Simulation summary

[DFT (PBE)] orthorhombic In2SiO5 (Pnma): calculated density = 5.078 g/cc, mean nearest-neighbour distance = 1.802 Å, length of lattice vector a = 8.563 Å, lattice parameter b = 6.533 Å, lattice constant c = 7.896 Å, mean distance between the In site and its first-shell neighbors = 2.152 Å